[GGA-PBE] tetragonal NiRhAs [#129], (100) slab, d_slab = 3.6 Å: density of states within about 0.2 eV of the Fermi energy = 0.842 states/eV per atom
[HSEsol] clausthalite (PbSe), neutral Pb vacancy defect, 32-atom host supercell: calculated largest spacing between adjacent energy levels near the Fermi level = 0.737 eV, calculated E_LUMO − E_HOMO = 0.000 eV, total spin moment m_s of the cell = 2 μ_B, largest local spin magnetic moment μ_spin = 0.091 μ_B; vs experimental value: undoped PbSe (NaCl type, Fm-3m): band gap = 0.26 eV (at L)